| Formula | System | Method | Remark | Result |
|---|---|---|---|---|
| free-standing (110) slab of polar orthorhombic (Pca21) HfO<sub>2</sub> with 8 cation layers | peroxide-type oxygen adsorption on both sides, 1 O per side per 36 Å² cell, polar c-axis | r²SCAN+rVV10 | not checked against measurements | change from the bulk in the spacing between cation layers 7 and 8 (counted from the face with the higher vacuum level) -15.6 % |
| free-standing (011) slab of polar orthorhombic (Pca21) Hf<sub>0.5</sub>Zr<sub>0.5</sub>O<sub>2</sub> with 8 cation layers | polarization along the c axis, alternating Hf/Zr layers, per 37 Å² surface cell: 2 adsorbed H<sub>2</sub>O per side, 1 H⁺ moved from the positive to the negative side | r²SCAN+rVV10 | not checked against measurements | change from the bulk in the spacing between cation layers 7 and 8 (counted from the polarization's positive face) -4.2 % |